{"compound": "pyrochlore lanthanum dititanate", "space_group": "Fd-3m", "system": "+3% uniaxial strain parallel to [110]", "method": "PET-OMAD-S (machine-learned potential)", "strain-induced change in total energy [meV/atom]": 5.198, "uniaxial tensile stress (negative in compression) [GPa]": 4.024}
{"compound": "rhombohedral Al2BaO6Sn", "space_group": "R32", "method": "SevenNet-0 (machine-learned potential)", "E_f [eV per atom]": -2.33}
{"compound": "V3O4", "space_group": "Fd-3m", "system": "-2.4% biaxial strain in the (001) plane", "method": "GGA-PBEsol", "average DOS within approximately ±0.4 eV of the Fermi level [states/eV per atom]": 0.841, "near-E_F spin polarization [%]": 58.99, "largest local spin magnetic moment μ_spin [μB]": 2.030, "strain-induced change in total energy [meV/atom]": 11.16, "avg. in-plane stress (+ = tension) [GPa]": -4.830}
{"compound": "hexagonal GeMgNi4", "space_group": "P-6m2", "method": "GGA-PBEsol", "cell volume per atom [Å³ per atom]": 11.7}